Simulation summary

crystal & case & theory & center-to-ligand d$_{min}$(P–I) [Å] & maximum centre-to-ligand P–I distance [Å] & smallest iodine–phosphorus–iodine angle [degrees] & widest I–P–I angle [degrees] \\
\hline
gaseous PI3⁻ & doublet, anion of: phosphorus triiodide & ωB97X-D3(BJ) & 2.434 & 2.664 & 97 & 144 \\